DFT results

According to r2SCAN+rVV10, Sc_Al substitutional defect at the 180° DW on (10-10) in wz-AlN (zigzag-type IDB*, defect charge state 0, defect coverage of one per 185 Å² of wall) has a minimum Sc bond length at the lowest-energy domain-wall site of 2.03 Å, a q_Bader(Sc) at the most stable domain-wall site of 1.88 e, a shortest Sc bond length in the preferred domain of 2.04 Å and a Bader atomic charge of Sc in the domain where it is most stable of 1.88 e.